Crystal	Symmetry	Case	Theory	Remark	Result
alpha-Ge3N4	-	-1.5% biaxial strain in the (11-20) plane	CHGNet 0.3.0 (machine-learned potential)	-	E_strain 3.627 meV/atom; average in-plane stress (σ_xx + σ_yy)/2 (tensile > 0) -3.112 GPa
Ni4O5	#63	-	r²SCAN	doubtful	average volume per atom 8.9 Å³ per atom
TaNbC2	#174	at 4 GPa	GGA-PBE	-	volume change -1.552 %
EuZnGa3	#221	-	PBE+U	-	lattice constant a 6.767 angstrom
W2Mo2SeTe7	#156	+2% biaxial strain in the (0001) plane	rev-vdW-DF2	-	out-of-plane strain ε_⊥ for the (0001) orientation -0.974 %
ScRh3Co3P4	#6	-3.6% uniaxial strain along [010]	PET-OMat-S (machine-learned potential)	-	average volume per atom 12.7 Å³ per atom
CrBO3	R-3c	-	PBE+U	-	heat of formation -2.62 eV/atom
Cd6SSe2Te3	#8	-	GGA-PBE	doubtful: the gap is so narrow that the bands may be inverted	hole effective mass (harmonic mean over directions) 0.132 m0